Computed values

With DFT (r2SCAN), we obtain for niobium metal in No. 229 (under uniaxial tension along [100], all other stress components relaxed) (remark: past the first instability in r2SCAN) a d(Nb–Nb) (most elongated Nb–Nb bond, tensile strain ε = 5%) of 3.469 angstrom.